Computed values

According to r2SCAN+rVV10, RbCaBiCl6 (P-31c) has an avg. Bader vol. (Rb) of 29.2 Å^3, an avg. Bader vol. (Ca) of 13.2 Å^3, an avg. Bader vol. (Bi) of 20.3 Å^3 and an avg. Bader vol. (Cl) of 37.0 Å^3.
At the r²SCAN level, orthorhombic BaSrYCu₄O₈ (Amm2, orthorhombic) shows an electric field gradient V_zz at Ba of 10.9 ×10²¹ V/m², a quadrupole asymmetry parameter for barium of 0.50, a magnitude of the Ba quadrupole coupling constant of 62.3 MHz, a highest ν_NQR(Ba) of 32.4 MHz, an electric field gradient V_zz at Sr of 4.64 ×10²¹ V/m² and a quadrupole asymmetry parameter for strontium of 0.62.
At the r²SCAN level, tetragonal Pt₉In₂Ga (P4/mmm, tetragonal) shows an electron occupation of the 4s subshell per gallium atom of 1.3, a centroid of the occupied Ga 4s PDOS (E_F = 0) of -6.74 eV, an electron occupation of the 4p subshell per gallium atom of 2.1 and a centroid of the occupied Ga 4p PDOS (E_F = 0) of -4.95 eV.
According to r2SCAN shifted to the HSE06 gap, orthorhombic La₂MnO₂Se₂ (Cmc2₁, orthorhombic) has a refractive index extrapolated to infinite wavelength of 2.42, an electronic contribution to the dielectric constant of 5.84, a n(589 nm) of 2.57, a long-wavelength refractive-index anisotropy of 0.113, a birefringence at 589 nm of 0.169 and a threshold energy for direct absorption of 1 per micrometer of 2.89 eV.
At the r²SCAN level, orthorhombic Mg₂MnN₃ (Cmc2₁, orthorhombic) shows an antiferromagnetic ordering temperature of 52 K, a mean-field ordering temperature of 313 K and a θ_CW of 305 K.
According to r²SCAN, orthorhombic CeNiSn (Pnma, orthorhombic) has a normalized volume derivative of the magnetic moment, (V/M)(dM/dV) of 1.12 and a B of 72.2 GPa.
At the HSE level, rhombohedral RbK₂UF₆ (R3, rhombohedral) shows a magnitude of the largest U magnetic moment within atomic spheres of 2.47 Bohr magnetons.
At the r²SCAN level, trigonal Li₂MnN₂ (P3̄m1, trigonal) shows a basal-plane hole effective mass of 0.90 m₀ and an effective mass of holes in the c direction of 7.3 m₀.